conversion of surface-bound (CH₃)₃CNH₂ to surface-bound CH₃C(CH₂)(CH₃)NH₂ and one H adatom on Rh(111) with acac preadsorbed at an areal density of 1.9 nm⁻², 1.57 nm² cell, acac: acetylacetonate by r2SCAN+rVV10//rev-vdW-DF2 (remark: the same calculation in rev-vdW-DF2 missed its lab check on clean surfaces' barriers; the slab's lower magnetic state isn't used) -> activation barrier from the adsorbed reactant 0.62 eV
reaction Mo(CH2CHCH2)Cp(CO)2* → Mo(CH2CCH2)Cp(CO)2* + H* on Mo(321) precovered with 6.6 CO per nm², 1.67 nm² surface supercell by r2SCAN+rVV10//rev-vdW-DF2 (remark: the same calculation in rev-vdW-DF2 missed its lab check on clean surfaces' barriers; an adsorbate's ring lies on the surface, and has nearly left its metal; the barrier may be far too high, as the path may not begin at the reactant's lowest pose) -> activation barrier from the adsorbed reactant 0.41 eV